First-principles data

## RbIrS2 in R3m
r2SCAN+D3(BJ)-ATM results
harmonic average of the effective mass of holes over crystal directions: 0.969 m0

## Li2Sr2PBi in P-6m2
PBEsol results
harmonic average of the effective mass of holes over crystal directions: 0.212 m0
Voigt–Reuss–Hill shear modulus: 29.72 GPa
Young's modulus (Voigt–Reuss–Hill average): 70.84 GPa
single-crystal elastic constant C11: 85.89 GPa
single-crystal elastic constant C12: 21.03 GPa